DFT results

crystal, symmetry, system, functional, remark, result
TiAg8, I4/mmm, -, r2SCAN, -, spin polarization P close to the Fermi level 32.06 %; largest on-site spin moment 1.413 μB
Mg3Ga, -, "(111) thin film, about 12 Å thick", SCAN+rVV10, doubtful, DOS within ~0.2 eV of E_F 0.412 states/eV per atom
Ti3MnO8, Cm, -, HSE06, -, calculated band gap 2.56 eV
MgSnCoF6 (11-20), P312, 8.0 Å film, HISS, doubtful: it includes the strain energy of another functional's geometry, γ_surf 0.37 J/m^2
Ir4SbAs3S4, R3, -, rSCAN, doubtful: it includes the strain energy of another functional's geometry, "E_mix (ref. IrSbS and IrAsS, both P213) 26.20 meV per atom"
Bi3Se3O, P63/m, "neutral Se vacancy, 28-atom cell", LDA, -, DOS within ~0.4 eV of E_F 0.282 states/eV per atom
cubic SnO2, Pa-3, "Sn-site Na, 1 in 8", AM05, -, ΔE_sub 5.81 eV
Hf2Pt3S7Se3, Cm, "sheet, 1 layer", r²SCAN+D3(BJ), doubtful, E_vac − E_VBM 5.75 eV
TiPtS3Se, Cm, -, MACE-MPA-0+D3(BJ) (machine-learned potential), -, incompressibility 43 GPa
MgCdS2, Pna21, "(100) surface, 7.1 Å film", HSEsol, -, EA 3.57 eV
Nb3Rh (110), Fm-3m, 6.8 Å film, HSE06, -, work function 4.53 eV
Cu2InAlSe4, I-42m, -, r2SCAN, -, calculated minimum direct band gap 0.474 eV